Simulation summary

With r²SCAN, we obtain for MoO6Zr2 (space group C2/m, #12) a magnetization M of 0.22 μB/atom.
With PBEsol, we obtain for a (0001) slab of Co3Fe4 (space group R-3m, #166) (5.7 Å thin film) a work function Φ of 4.14 eV.
Calculations on a (11-20) slab of AgCu3Ni (space group R3m, #160) (3.9 Å thin film) with PBEsol yield a magnetization M of 0.11 μB/atom.
Calculations on neutral antisite Zn on the In sublattice (Zn(In)) (site 1 of 2) in In2O6SnZn (space group R3, #146) (40-atom supercell) with PBEsol yield a net spin magnetic moment per cell of 1 μB and a largest on-site spin moment of 0.092 μB.
Calculations on a (11-20) slab of La2RhSe (space group R-3m, #166) (8.2 Å thin film) with PBEsol yield a work function Φ of 3.07 eV.
Calculations on an In substitutional on Ti (In(Ti)) in B11 AuTi (space group P4/nmm, #129) (1 out of 16) with r²SCAN yield an a of 3.339 angstrom, a length of lattice vector c of 6.095 angstrom, an avg. dopant–NN distance (14 neighbors) of 3.028 angstrom and a relative change in volume per atom of 0.944 %.
Calculations on an Au substitutional on Ni (Au(Ni)) in BaNiO3 (space group P6_3mc, #186) (1 out of 6) with PBEsol yield a net spin magnetic moment per cell of 1 μB and a largest on-site spin moment of 0.334 μB.
With r²SCAN, we obtain for a Ni substitutional on Pt (Ni(Pt)) in HfPtSc (space group Pnma, #62) (1 out of 8) an a of 6.621 angstrom, a unit cell dimension b of 4.591 angstrom, a length of lattice vector c of 7.982 angstrom, an avg. dopant–NN distance (9 neighbors) of 2.872 angstrom and a relative change in volume per atom of -1.169 %.
With r2SCAN+rVV10, we obtain for substitutional Pt (Pt(Ag)) in fcc Ag (doped with 3.7% platinum) (remark: doubtful) a N(E) within ~0.4 eV of E_F of 0.327 states/eV per atom.
Calculations on a (001) slab of VW (space group Imma, #74) (8.7 Å thin film) with r²SCAN yield a N(E) within ~0.2 eV of E_F of 0.849 states/eV per atom.
Calculations on a neutral Zr-site vacancy (V(Zr)) (site 1 of 4) in CGa4N3Zr8 (space group P-3m1, #164) (48-atom supercell) with PBEsol yield a N(E) within ~0.4 eV of E_F of 0.375 states/eV per atom.
With HSE06, we obtain for Sr5Ca (space group P-62m) a heat of formation of 0.01 eV per atom.
Calculations on a (11-20) slab of AgF2H (space group R-3m, #166) (9.2 Å thin film) with WC yield a computed direct band gap of 1.818 eV.
With HSE06, we obtain for neutral antisite Ca on the Sr sublattice (Ca(Sr)) (14-fold site) in Al9CaSr4 (space group R-3m, #166) (28-atom supercell) a N(E) within ~0.4 eV of E_F of 0.365 states/eV per atom.
Calculations on Li substituting for Mg (site 1 of 2) in Mg2CoWO6 (space group R3) (1 in 8) with r²SCAN yield a net spin magnetic moment per cell of 13 μB.
Calculations on Cu2Se3Si (space group Cc, #9) with HSE06 yield a computed band gap E_g of 1.52 eV.